First-principles data

DFT (r2SCAN) gives the Mössbauer signal from 57Fe nuclei in FeNi$_3$P$_2$ (space group Ibam, #72) an isomer shift (IS) at the Fe site relative to α-Fe of 0.13 mm/s, a quadrupolar splitting for Fe of -0.22 mm/s, a V$_{zz}$(Fe) of -1.32 ×10²¹ V/m² and a Fe quadrupolar asymmetry parameter η$_Q$ of 0.26.

r²SCAN+rVV10 predicts that the 57Fe Mössbauer spectrum of C14H14Au2Cl2FeO2 (space group P-1) has an isomer shift (IS) at the Fe site relative to α-Fe of 0.40 mm/s, a quadrupolar splitting for Fe of 1.57 mm/s, a V$_{zz}$(Fe) of 8.84 ×10²¹ V/m² and a Fe quadrupolar asymmetry parameter η$_Q$ of 0.64.

DFT (r2SCAN) predicts that the 57Fe Mössbauer spectrum of FeHPO4 (space group Pnma) has an isomer shift (IS) at the Fe site relative to α-Fe of 1.08 mm/s, a quadrupolar splitting for Fe of 1.21 mm/s, a V$_{zz}$(Fe) of 6.94 ×10²¹ V/m², a Fe quadrupolar asymmetry parameter η$_Q$ of 0.55 and a Fe spin moment within the atomic sphere of 3.28 μ_B.

r²SCAN+rVV10 predicts that the Mössbauer signal from 57Fe nuclei in C$_{18}$H$_{24}$FeN$_{14}$O$_6$ (space group R-3, #148) has an isomer shift (IS) at the Fe site relative to α-Fe of 0.44 mm/s, a quadrupolar splitting for Fe of -0.13 mm/s, a V$_{zz}$(Fe) of -0.81 ×10²¹ V/m² and a Fe quadrupolar asymmetry parameter η$_Q$ of 0.00.

DFT (r2SCAN) predicts that the Mössbauer signal from 57Fe nuclei in FeSTe (space group Pmn2$_1$, #31) has an isomer shift (IS) at the Fe site relative to α-Fe of 0.41 mm/s, a quadrupolar splitting for Fe of -0.44 mm/s, a V$_{zz}$(Fe) of -2.61 ×10²¹ V/m² and a Fe quadrupolar asymmetry parameter η$_Q$ of 0.25.

DFT (r2SCAN) predicts that the 57Fe Mössbauer spectrum of YFeSi3 (space group I4mm) has an isomer shift (IS) at the Fe site relative to α-Fe of -0.06 mm/s, a quadrupolar splitting for Fe of -0.13 mm/s, a V$_{zz}$(Fe) of -0.81 ×10²¹ V/m² and a Fe quadrupolar asymmetry parameter η$_Q$ of 0.00.

DFT (r2SCAN) gives the Mössbauer signal from 57Fe nuclei in LiMgPdSn-type AlCoFeTi an isomer shift (IS) at the Fe site relative to α-Fe of 0.03 mm/s and a quadrupolar splitting for Fe of 0.00 mm/s.

r²SCAN+rVV10 predicts that the Mössbauer signal from 57Fe nuclei in C$_8$H$_{12}$FeK$_2$N$_{12}$ (space group R-3, #148) has an isomer shift (IS) at the Fe site relative to α-Fe of -0.16 mm/s, a quadrupolar splitting for Fe of -0.04 mm/s, a V$_{zz}$(Fe) of -0.23 ×10²¹ V/m² and a Fe quadrupolar asymmetry parameter η$_Q$ of 0.00.

DFT (r2SCAN) predicts that the Mössbauer signal from 57Fe nuclei in Al$_3$Cu$_2$FeTi$_3$ (space group P-62m, #189) has an isomer shift (IS) at the Fe site relative to α-Fe of -0.51 mm/s, a quadrupolar splitting for Fe of 0.82 mm/s, a V$_{zz}$(Fe) of 4.93 ×10²¹ V/m² and a Fe quadrupolar asymmetry parameter η$_Q$ of 0.00.

DFT (r2SCAN) gives the Mössbauer signal from 57Fe nuclei in As$_2$Fe$_4$Hf (space group P4$_2$/mnm, #136) an isomer shift (IS) at the Fe site relative to α-Fe of 0.35 mm/s, a quadrupolar splitting for Fe of 0.48 mm/s, a V$_{zz}$(Fe) of 2.52 ×10²¹ V/m², a Fe quadrupolar asymmetry parameter η$_Q$ of 0.94 and a Fe spin moment within the atomic sphere of 2.59 μ_B.

DFT (r2SCAN) predicts that the 57Fe Mössbauer spectrum of Ca2FeH6 (space group Fm-3m) has an isomer shift (IS) at the Fe site relative to α-Fe of 0.00 mm/s and a quadrupolar splitting for Fe of 0.00 mm/s.

r²SCAN+rVV10 gives the Mössbauer signal from 57Fe nuclei in C$_{28}$H$_{20}$Cl$_6$FeN$_4$ (space group P-1, #2) an isomer shift (IS) at the Fe site relative to α-Fe of 0.40 mm/s, a quadrupolar splitting for Fe of 1.82 mm/s, a V$_{zz}$(Fe) of 10.8 ×10²¹ V/m² and a Fe quadrupolar asymmetry parameter η$_Q$ of 0.28.

DFT (r2SCAN) gives the Mössbauer signal from 57Fe nuclei in FeGeTi (space group I4/mmm, #139) an isomer shift (IS) at the Fe site relative to α-Fe of 0.21 mm/s, a quadrupolar splitting for Fe of -0.45 mm/s, a V$_{zz}$(Fe) of -2.63 ×10²¹ V/m², a Fe quadrupolar asymmetry parameter η$_Q$ of 0.47 and a Fe spin moment within the atomic sphere of 2.74 μ_B.

r²SCAN+rVV10 gives the Mössbauer signal from 57Fe nuclei in Cl$_8$Fe$_2$Pu (space group C2/m, #12) an isomer shift (IS) at the Fe site relative to α-Fe of 0.62 mm/s, a quadrupolar splitting for Fe of 1.25 mm/s, a V$_{zz}$(Fe) of 6.96 ×10²¹ V/m², a Fe quadrupolar asymmetry parameter η$_Q$ of 0.70 and a Fe spin moment within the atomic sphere of 3.52 μ_B.

DFT (r2SCAN) predicts that the Mössbauer signal from 57Fe nuclei in F$_5$FeSr (space group Immm, #71) has an isomer shift (IS) at the Fe site relative to α-Fe of 0.56 mm/s, a quadrupolar splitting for Fe of -1.07 mm/s, a V$_{zz}$(Fe) of -6.00 ×10²¹ V/m², a Fe quadrupolar asymmetry parameter η$_Q$ of 0.69 and a Fe spin moment within the atomic sphere of 3.98 μ_B.

DFT (r2SCAN) predicts that the Mössbauer signal from 57Fe nuclei in FePSe (space group P2$_1$/c, #14) has an isomer shift (IS) at the Fe site relative to α-Fe of 0.16 mm/s, a quadrupolar splitting for Fe of 0.93 mm/s, a V$_{zz}$(Fe) of 5.31 ×10²¹ V/m² and a Fe quadrupolar asymmetry parameter η$_Q$ of 0.56.